Computed values

monoclinic cadmium cobalt manganese oxide (CdCo2Mn3O8) (space group No. 12) by r²SCAN -> net magnetization 0.36 μB per atom
monoclinic potassium iron sulfide (K3Fe4S8) (space group No. 5) by r²SCAN -> net magnetization 0.00 μB per atom
RbCrS2 (space group R-3m) by r²SCAN (remark: the magnetic order is undecided) -> net magnetization 0.75 μB per atom
orthorhombic gadolinium nickel germanide (GdNiGe3) (space group No. 65) by r²SCAN -> net magnetization 0.00 μB per atom
orthorhombic zirconium manganese silicide (Zr3Mn2Si3) (space group No. 63) by r²SCAN -> net magnetization 0.00 μB per atom
SrLaCu4 (space group F-43m) by GGA-PBEsol -> net magnetization 0.00 μB per atom
orthorhombic potassium sodium vanadium oxide (KNa2VO4) (space group No. 31) by r²SCAN -> net magnetization 0.00 μB per atom
Na2AgP (space group P63/mmc) by HSE06 -> net magnetization 0.00 μB per atom
tetragonal Ca-In compound CaIn4 (space group No. 139) by r²SCAN -> net magnetization 0.00 μB per atom
tetragonal La-Pd-Al compound LaPd2Al2 (space group No. 129) by GGA-PBEsol -> net magnetization 0.00 μB per atom
Rb2AgCuF6 (space group Fm-3m) by HSE06 -> net magnetization 0.00 μB per atom
Li2ZrI6 (space group R-3) by HSE06+D3 -> net magnetization 0.00 μB per atom
monoclinic yttrium protactinium oxide (YPaO4) (space group No. 12) by r²SCAN -> net magnetization 0.00 μB per atom
hexagonal tantalum nickel silicide (TaNiSi) (space group No. 189) by r²SCAN -> net magnetization 0.00 μB per atom
orthorhombic GeP2S (space group No. 31) by r2SCAN+rVV10 -> net magnetization 0.00 μB per atom
cubic cesium technetium bromide (Cs2TcBr6) (space group No. 225) by r²SCAN -> net magnetization 0.00 μB per atom